GGA-PBE run on LaCeBr6 (P-6), ε_[11-20] = -1%, uniaxial finished: c = 4.453 Å, theoretical density = 4.936 g/cm^3, average nearest-neighbor distance = 3.083 Å, minimum distance from Br to its nearest neighbors = 3.071 Å, distance from bromine to the furthest atom in its first coordination sphere = 3.731 Å, strain averaged over the two transverse directions = 0.245 %
WC run on Ti2W2AlC3 (P3m1), ε_[0001] = +2%, uniaxial finished: density of electronic states g(E) within roughly 0.4 eV on either side of the Fermi level = 0.297 states/eV per atom